DFT results

- chalcopyrite MgSiAs2 (I-42d), Au substituting for Si, 10% Au: r2SCAN lattice parameter along the a axis 5.893 Å, unit-cell parameter c 10.89 Å, mean dopant–neighbour distance over the 4 closest atoms 2.508 Å, relative variation of the volume per atom 1.087 %
- InB2P2As (P3m1), Ge substitutional on As, sublattice concentration 1/4: r²SCAN+SOC density of electronic states g(E) within roughly 0.4 eV on either side of the Fermi level 0.088 states/eV per atom